compound, symmetry, case, functional, quadrupole splitting ΔEQ of Au [mm/s], Vzz(Au) [×10²¹ V/m²], (Vxx − Vyy)/Vzz at the Au site
Mn2Pd3Au2, "C2/m, no. 12", 197Au nuclear gamma resonance (NGR) spectrum, DFT (r2SCAN), 0.66, 5.42, 0.96
AuMo6Se6, C2/m, 197Au Mössbauer spectrum, r2SCAN+rVV10, -2.67, -25.1, 0.09